DFT results

O vacancy near the interface of amorphous Al2O3 on the (001) surface of bixbyite In2O3, 3.1 Å into the amorphous Al2O3 from interface 2, at a site bonded to 3 Al | r²SCAN (remark: one site in one model; one charge is only metastable; not converged with the cell's size; a lower structure may be missing; the same calculation in HSE06 missed its lab check) | (+2/+1) charge-transition level measured from the valence-band top of bixbyite In2O3 3.73 eV | (+2/0) charge-transition level measured from the valence-band top of bixbyite In2O3 3.13 eV